At the PBEsol ΔSCF on r2SCAN+rVV10 geometries level, a surface In atom (bonded to 4 O, and to Cl of the adsorbate; 0.8 Å below the adsorbate-free surface's top heavy atom) beside the adsorbed product of the step HfCl4 → HfCl3* + Cl* on bare bixbyite In2O3(111) (coverage 0.56 per nm²) (remark: its lab check passed, but had no case like this; its calibration, in a metal, may not carry over; the product may have lower forms) shows a BE(In 3d5/2) relative to E_vac of the surface prior to adsorption (single-line experimental calibration) of 449.65 eV.
At the PBEsol ΔSCF on r2SCAN+rVV10 geometries level, a surface In atom (bonded to 3 O, and to O of the adsorbate; 1.5 Å below the adsorbate-free surface's top heavy atom) beside reacted H2O (split into OH (on Ga and In) and H (on O)) on bare amorphous InGaZnO4 (coverage 0.86 per nm²) (remark: its lab check passed, but had no case like this; one small patch, and a learned potential made the glass; its calibration, in a metal, may not carry over; other products may be lower) shows a BE(In 3d5/2) relative to E_vac of the surface prior to adsorption (single-line experimental calibration) of 450.98 eV.